With PET-MAD-S 1.6 (machine-learned potential), we obtain for tetragonal ordered Zr0.5Ti0.5WSi (space group P4mm, No. 99) a formation energy per atom of -0.52 eV per atom.
With PET-OMat-S (machine-learned potential), we obtain for orthorhombic IrSiGe (space group Pmn2_1, No. 31) a formation energy per atom of -0.34 eV per atom.
With HSE, we obtain for tetragonal FeBi2 (space group I4/mcm, No. 140) (remark: doubtful) a formation energy per atom of 0.22 eV per atom.
Calculations on trigonal Ga4NP2Sb (space group P3m1, No. 156) with r2SCAN+SOC yield a formation energy per atom of -0.17 eV per atom.
With GGA-PBEsol, we obtain for monoclinic LiCd2InTeSe3 (space group Cm, No. 8) a formation energy per atom of -0.64 eV per atom.
Calculations on Ta3WCN3 (space group Pm) with r²SCAN yield a formation energy per atom of -1.01 eV per atom.
With GGA-PBEsol, we obtain for rhombohedral LiCdTeI (space group R3m, No. 160) a formation energy per atom of -0.82 eV per atom.
Calculations on Mg3Co2Cu (space group Cmmm) with AM05 yield a formation energy per atom of 0.18 eV per atom.
With HSE, we obtain for RbKCdS2 (space group I-4m2) a formation energy per atom of -0.77 eV per atom.
Calculations on rhombohedral Sc2ZnGeO6 (space group R3, No. 146) with SevenNet-l3i5 (machine-learned potential) yield a formation energy per atom of -2.52 eV per atom.
Calculations on triclinic TlIn3H4Te4 (space group P1, No. 1) with HSE06+D3(BJ) yield a formation energy per atom of -0.16 eV per atom.
Calculations on orthorhombic RbBeBr2Cl (space group Cmc2_1, No. 36) with GGA-PBEsol yield a formation energy per atom of -1.57 eV per atom.
Calculations on rhombohedral Zr2GaP (space group R-3m, No. 166) with OFR2 yield a formation energy per atom of -1.00 eV per atom.
With GGA-PBEsol, we obtain for tetragonal MoNi2Si2 (space group P4/mbm, No. 127) a formation energy per atom of -0.52 eV per atom.
Calculations on orthorhombic InAl2N3 (space group Imm2, No. 44) with r²SCAN yield a formation energy per atom of -1.07 eV per atom.
Calculations on cubic ordered Hf0.5Zr0.5Zn (space group Fm-3m, No. 225) with revTPSS yield a formation energy per atom of -0.27 eV per atom.